First-principles data

formula, space group, case, method, remark, formation energy [eV]
Y3AsS2, Immm, "B_i (q = 0), 30-atom cell, from the pure elements", r2SCAN, -, 2.96
SnGe4SiN8, F-43m, "Vac_N (q = 0) (next to 3 Ge and 1 Sn), 28-atom cell, from the pure elements", PBEsol, -, 1.65
Nb2MoRu, Fm-3m, "N_i (q = 0), 32-atom cell, from the pure elements", r²SCAN+D3(BJ)+SOC, -, -0.39
Pt4SSe5Te2, Pm, "Vac_Pt (q = 0) (next to 1 S, 3 Se and 2 Te), 24-atom cell, from the pure elements", r²SCAN+D3(BJ), -, 2.90
HfI4, P-1, "Vac_Hf (q = 0), 30-atom cell, Hf-rich", PBEsol, doubtful: it includes the strain energy of another functional's geometry, 5.48
Bi2Sb2S3Te3, C2/m, "Vac_Te (q = 0) (6-fold site), 30-atom cell, from the pure elements", SevenNet-l3i5+D3(BJ) (machine-learned potential), -, 1.18
Ge8S3Se5, P1, "Vac_Ge (q = 0) (site 6 of 6), 32-atom cell, from the pure elements", r²SCAN+rVV10, -, 1.52
Zr2Ti6Si7Ge, Cm, "Vac_Si (q = 0) (site 4 of 5), 32-atom cell, from the pure elements", r2SCAN, -, 2.83
ZrNb2P, Cmcm, "P_Nb (q = 0), 24-atom cell, from the pure elements", r2SCAN, -, 0.66
CaAu2In, Fm-3m, "neutral Ca-on-Au antisite, 32-atom cell, from the pure elements", PBEsol, doubtful, 0.41
LaScNi4, F-43m, "Vac_Ni (q = 0), 24-atom cell, from the pure elements", HSE06, doubtful: it includes the strain energy of another functional's geometry, 1.53
Sc2Bi2Sb2Te9, -, "Sb_Sc (q = 0) (site 1 of 2) in a sheet, 30-atom cell, from the pure elements", PBEsol, -, 2.78